According to r²SCAN, Sr2Au3In4Ga in P-4m2 has a Bader volume averaged over Sr sites of 20.6 Å³, a Bader volume averaged over Au sites of 30.3 Å³, a Bader volume averaged over In sites of 23.5 Å³ and a Bader volume averaged over Ga sites of 22.7 Å³.